DFT results

Q: What does DFT (LDA) give for As substituting for S in ZrHfS2Se2 (P-3m1) (1 in 8) (remark: doubtful)?
A: The net spin moment of the cell is 0.070 μB and the largest spin moment on one atom is 0.010 μB.

Task: estimate the DFT (PBE) result for Ti (titanium) (#225).
Answer: density of states within about 0.4 eV of the Fermi level 1.698 states/eV per atom

Q: What does DFT (PBE) give for the (100) surface of AgCuNiSn (Pmn21) (8.7 Å film)?
A: The work function is 4.53 eV.

Q: What does DFT (r2SCAN) give for a 2D sheet of MoSeTe (#31) (3-layer)?
A: The density of states within about 0.2 eV of the Fermi level is 0.259 states/eV per atom.

Task: estimate the PBE+D3(BJ) result for a sheet of monoclinic InSe (C2/m) (3 layers).
Answer: cleavage energy 0.53 J/m2

Q: What does DFT (r2SCAN) give for Sr2TiRuO6 (#123)?
A: The density of states within about 0.4 eV of the Fermi level is 0.359 states/eV per atom.

Q: What does DFT (PBE) give for the (11-20) surface of In2PSb (R3m) (8.9 Å film)?
A: The computed smallest direct gap is 0.846 eV.

Task: estimate the PET-OMat-S (machine-learned potential) result for a neutral Si interstitial in HfPdSi (Pnma) (24-atom cell, from the pure elements).
Answer: defect formation energy 3.89 eV

Task: estimate the DFT (PBEsol) result for Mo substituting for Hf in HfTiSi4 (F222) (1 in 6).
Answer: density of states within about 0.4 eV of the Fermi level 0.303 states/eV per atom

Task: estimate the DFT (PBEsol) result for O substituting for As (8-fold site) in RbZn4As3 (P4/mmm) (1 in 12) (remark: doubtful).
Answer: substitution energy -1.08 eV

Q: What does DFT (PBEsol) give for the Ga3AlN4(11-20) surface (#156) (7.9 Å thick film)?
A: The surface energy is 2.01 J/m2.

Task: estimate the HSE06@PBE result for the α-NaFeO2-type SrHfN2(11-20) surface (8.2 Å thick film).
Answer: computed band gap 1.48 eV

Task: estimate the DFT (PBE) result for the corundum-type titanium(III) oxide(0001) surface (4.6 Å thick film).
Answer: density of states within about 0.2 eV of the Fermi level 0.635 states/eV per atom

Q: What does DFT (PBE) give for the Fe2PtNi(010) surface (#12) (4.0 Å thick film)?
A: The surface energy is 2.03 J/m2.

Task: estimate the DFT (PBE) result for the 2H-calcium digermanide(11-20) surface (4.0 Å thick film).
Answer: work function 3.28 eV

Q: What does DFT (r2SCAN) give for In2BSb3 (Imm2)?
A: The density of states within about 0.2 eV of the Fermi level is 0.053 states/eV per atom.